First-principles data

PBEsol run on IrPS (space group P213), +3.6% uniaxial strain along [001], other dimensions held (remark: without LO-TO splitting) finished: maximum zone-center phonon frequency (no LO-TO splitting) = 454 cm-1
PET-OMAD-S (machine-learned potential) run on GaAsO4 (space group C2221) (remark: without LO-TO splitting) finished: maximum zone-center phonon frequency (no LO-TO splitting) = 913 cm-1